Crystal  Space group  Case  Theory  Result
stannite-type ZnCu2GeTe4  -  vanadium at the germanium position, 1 in 5  r2SCAN  lattice parameter a 6.021 Å; unit cell dimension c 11.98 Å; relative change in volume per atom -0.332 %
Ti5Nb2Au  I4/mmm  Zr substituting for Ti (next to 8 Ti), 1 in 20  r2SCAN  lattice parameter a 6.462 Å; unit cell dimension c 6.534 Å; mean dopant-site bond length (CN = 8) 2.855 Å; relative change in volume per atom 0.838 %
barium disilicide  No. 191  calcium at the barium position, 1 in 12  r2SCAN  lattice parameter a 4.127 Å; unit cell dimension c 5.055 Å; mean dopant-site bond length (CN = 12) 3.409 Å; relative change in volume per atom -1.339 %
IrMnHf2  No. 225  nickel at the iridium position, 1 in 8  PBEsol  lattice parameter a 6.350 Å; mean dopant-site bond length (CN = 8) 2.716 Å; relative change in volume per atom -0.565 %